First-principles data

When cubic PdO (Fm-3m, #225) is calculated with HSE, the calculated smallest direct band-gap energy Eg,dir is 2.49 eV. As measured, PdO (P42/mmc) has an optical gap of 0.6 eV (298 K, diffuse reflectance). When orthorhombic La2TiO5 is calculated with HSE, the calculated smallest direct band-gap energy Eg,dir is 5.26 eV and the bandgap calculated with spin–orbit coupling (SOC) is 5.12 eV. We ran HSE on TaS2Cl2 (C2/m) and found that its calculated smallest direct band-gap energy Eg,dir is 2.35 eV and its bandgap calculated with spin–orbit coupling (SOC) is 2.32 eV. We ran HSE on Ir2SiS3 (Pc) and found that its calculated smallest direct band-gap energy Eg,dir is 1.45 eV and its bandgap calculated with spin–orbit coupling (SOC) is 0.19 eV. When LiCa2IBr2ClF (P21/m) is calculated with HSE, the calculated smallest direct band-gap energy Eg,dir is 4.44 eV. When trigonal PtGe2Te2I2Br2 (P-3m1, #164) is calculated with HSE, the calculated smallest direct band-gap energy Eg,dir is 1.17 eV and the bandgap calculated with spin–orbit coupling (SOC) is 0.82 eV. We ran HSE on YScO3 (R-3) and found that its calculated smallest direct band-gap energy Eg,dir is 6.34 eV and its bandgap calculated with spin–orbit coupling (SOC) is 6.21 eV. In experiments on YScO3 (phase not stated), the band gap is 5.8 eV (film, co-sputtered on Ge). We ran HSE on orthorhombic Ba2ZnO2F2 (Cmce, #64) and found that its calculated smallest direct band-gap energy Eg,dir is 3.06 eV and its bandgap calculated with spin–orbit coupling (SOC) is 3.06 eV.